Simulation summary

compound & functional & remark & thermochemical threshold energy at 0 K [eV] \\
\hline
reaction WO2(g) + e⁻ → WO⁻(g) + O(g) & r²SCAN-D4//ωB97X-D3(BJ) & not checked against measurements & 6.16 \\
gas-phase ion-pair formation e⁻ + Ti(CF3)(OMe)3 → Ti(CF3)(OMe)2⁺ (rearranged) + OCH3⁻ + e⁻ & PBE0-D3(BJ)//ωB97X-D3(BJ) & not checked against measurements & 8.73 \\
gas-phase DEA pathway of BH2(PH3) with BH2⁻ as the ionic fragment and PH3 as the neutral fragment & CCSD(T)//ωB97X-D3(BJ) & not checked against measurements; a ground state's spin is unsure & 1.20 \\
gas-phase dissociative ionization e⁻ + BH3(NHMe2) → BH3 + HNMe2⁺ + 2 e⁻ & B2GP-PLYP-D3(BJ)//ωB97X-D3(BJ) & not checked against measurements & 9.62 \\